Within r2SCAN molecular dynamics, one impact of a neutral 15 eV He atom on clean W(100) surface (incident along the normal, on a line that passes 1.65 Å from W at the top and 1.80 Å from W at the top, slab at 0 K, depths below the host's highest atom, negative above it) (remark: one trajectory, not a mean) is found to have a kinetic energy of the slab (at 0.5 fs) of 0.00 eV, a kinetic energy of the slab (at 2.9 fs) of 0.00 eV, a kinetic energy of the slab (at 5.4 fs) of 0.00 eV, a kinetic energy of the slab (at 7.9 fs) of 0.00 eV, a kinetic energy of the slab (at 10.5 fs) of 0.01 eV and a kinetic energy of the slab (at 13.5 fs) of 0.04 eV.
One impact of a neutral 6.8 eV Xe atom on clean Pt(111) surface (incident at 45° from the normal, on a line that passes 1.71 Å from Pt at the top and 0.47 Å from Pt at the top, slab at 0 K, depths below the host's highest atom, negative above it) was studied in r2SCAN molecular dynamics (remark: one trajectory, not a mean), where its kinetic energy of the slab (at 379.7 fs) equals 1.10 eV.